{"compound": "CsCr2F5", "space_group": "C2/m", "method": "r²SCAN+U", "formation energy per atom [eV/atom]": -2.8}
{"compound": "LiPbF3", "space_group": "#148", "method": "rev-vdW-DF2", "formation energy per atom [eV/atom]": -2.6}
{"compound": "Pb2PtI6", "space_group": "#14", "method": "DFT (r2SCAN)", "formation energy per atom [eV/atom]": -0.5}
{"compound": "LiMg2Mn3O8", "space_group": "#8", "method": "r²SCAN+U", "formation energy per atom [eV/atom]": -2.3}
{"compound": "NiCr3O6", "space_group": "#1", "method": "r²SCAN+U", "formation energy per atom [eV/atom]": -2.0}
{"compound": "Mn2CrCl6", "space_group": "#136", "method": "r²SCAN+U", "formation energy per atom [eV/atom]": -1.5}
{"compound": "NaSrZn2Ge2", "space_group": "P-3m1", "method": "DFT (r2SCAN)", "formation energy per atom [eV/atom]": -0.4}
{"compound": "FeI2", "space_group": "P42/nmc", "experiment": "FeI2 (P-3m1): formation enthalpy = -27 kcal/mol (298 K)", "method": "r²SCAN+rVV10", "formation energy per atom [eV/atom]": -0.3}